Calculated properties

Calculations on Sc₂RuTe₂ in I4̄2d with DFT (r2SCAN) yield a density ρ of 6.35 g/cm³, a formation energy ΔEcp relative to the most competing phases of 145 meV atom⁻¹, an E_coh of 4.77 eV atom⁻¹ and a total DOS at the Fermi energy of 0.09 per eV per atom. Calculations on RbTl₂BSe₃ in P2₁/c with r²SCAN+rVV10 yield a density ρ of 6.15 g/cm³ and an E_coh of 3.47 eV atom⁻¹. With DFT (r2SCAN), we obtain for TiVB₂P in R3m a density ρ of 4.76 g/cm³, an E_coh of 5.87 eV atom⁻¹ and a total DOS at the Fermi energy of 0.234 per eV per atom. Calculations on Sr₂GaNbO₆ in I4/m with r²SCAN+rVV10 yield a density ρ of 5.92 g/cm³, a formation energy ΔEcp relative to the most competing phases of -46 meV atom⁻¹ and an E_coh of 6.13 eV atom⁻¹. Calculations on Ca₄Al₄Si₄H₃ in P3m1 with DFT (PBEsol) yield a density ρ of 2.42 g/cm³ and a total DOS at the Fermi energy of 0.28 per eV per atom. Calculations on Tb₆MgO₆Cl₈ in P3̄m1 with r²SCAN+rVV10 yield a density ρ of 5.40 g/cm³ and a formation energy ΔEcp relative to the most competing phases of 25 meV atom⁻¹. With r²SCAN+rVV10, we obtain for Y₂CI in P6₃/mmc a density ρ of 5.87 g/cm³, a formation energy ΔEcp relative to the most competing phases of -39 meV atom⁻¹, an E_coh of 5.43 eV atom⁻¹ and a total DOS at the Fermi energy of 0.55 per eV per atom. With DFT (r2SCAN), we obtain for Sc2ZrSi2 in P4/mbm a density ρ of 4.11 g/cm³, a formation energy ΔEcp relative to the most competing phases of 111 meV atom⁻¹, an E_coh of 5.37 eV atom⁻¹ and a total DOS at the Fermi energy of 0.73 per eV per atom. Calculations on Y₂NPo in R3̄m with r²SCAN+rVV10 yield a density ρ of 7.68 g/cm³, a formation energy ΔEcp relative to the most competing phases of 201 meV atom⁻¹, an E_coh of 5.41 eV atom⁻¹ and a total DOS at the Fermi energy of 0.44 per eV per atom. Calculations on Ti₂Si in I4/mcm with DFT (r2SCAN) yield a density ρ of 4.44 g/cm³, a formation energy ΔEcp relative to the most competing phases of -1 meV atom⁻¹, an E_coh of 5.39 eV atom⁻¹ and a total DOS at the Fermi energy of 0.43 per eV per atom. Calculations on K₃Ta₃O₆(BO₃)₂ in P6̄2m with DFT (r2SCAN) yield a density ρ of 5.54 g/cm³ and an E_coh of 6.48 eV atom⁻¹. Measurements on it find a density of 5.61 g/cm³ (single crystal, measured density). Calculations on AcGaO in Cmcm with DFT (r2SCAN) yield a density ρ of 7.35 g/cm³, a formation energy ΔEcp relative to the most competing phases of 52 meV atom⁻¹, an E_coh of 5.30 eV atom⁻¹ and a total DOS at the Fermi energy of 0.24 per eV per atom.